DFT results

SiMe3(OMe) adsorbed on bare monoclinic HfO2(-111) (not dissociated, surface concentration 0.76E14 cm-2) was studied in r²SCAN+rVV10, where its minimum O-Hf distance between adsorbate O and surface Hf equals 2.33 Å, its largest change in Si-O bond length on adsorption equals 0.047 Å, its largest change in C-O bond length on adsorption equals 0.038 Å and its largest change in Si-C bond length on adsorption equals -0.017 Å.